Calculated properties

- corundum (aluminium oxide), complex formed by hydrogen at an interstitial site and zirconium at the aluminum position (H_i–Zr_Al), charge -1, spin 1/2, about C1 symmetry, nucleus: Al with 6 O at 1.83 to 1.98 Å, 3.66 Å from the atom with the most spin: DD-PBE0 on HSE06 geometries ²⁷Al quadrupolar coupling constant -3.20 MHz, atomic spin population (Voronoi partitioning) 0.002 electrons
- 2H-aluminium nitride, complex formed by oxygen at the nitrogen position and oxygen at the nitrogen position (O_N–O_N), charge -1, spin 1/2, about C1 symmetry, nucleus: Al with 1 O at 1.80 Å, 2 N at 1.90 to 1.91 Å and 1 Al at 2.54 Å, 2.9 Å from the atom with the most spin: HSE06 hybrid DFT (remark: this charge is never the stable one) ²⁷Al quadrupolar coupling constant -3.46 MHz, quadrupole asymmetry parameter 0.34, atomic spin population (Voronoi partitioning) 0.162 electrons, atomic s spin population ρs (PAW sphere) 0.021 electrons, net p-electron spin within the atom's projector augmented-wave sphere 0.045 electrons, d contribution to the site's PAW-sphere spin magnetisation 0.008 electrons
- C-type yttrium(III) oxide, complex formed by nitrogen at the oxygen position and aluminum at the yttrium position (N_O–Al_Y), charge +2, spin 1/2, on the Y site with 6 O at a mean 2.28 Å, about C1 symmetry, nucleus: Al with 3 O at 1.78 to 1.81 Å and 1 N at 1.92 Å, part of the defect, 1.92 Å from the atom with the most spin: HSE06 hybrid DFT (remark: the sign means little, as η is near 1) ²⁷Al quadrupolar coupling constant -6.12 MHz, quadrupole asymmetry parameter 0.99